Calculated properties

| Formula | System | Method | Remark | ¹⁷O quadrupole coupling constant (C_Q) [MHz] | Quadrupolar asymmetry |
|---|---|---|---|---|---|
| amorphous InGaZnO₄ | O atom (bonded to 1 In, 1 Ga and 1 Zn; 2.46 Å from the defect) at interstitial H (charge -1; as H on metal; nearest metals Ga at 1.5 Å, Zn at 2.3 Å, Ga at 2.5 Å, Ga at 2.9 Å and Zn at 3.0 Å) | r2SCAN | such values missed their lab check; a learned potential made the glass; the structure isn't a minimum in HSE06; usually not the lowest form at this charge | 5.17 | 0.12 |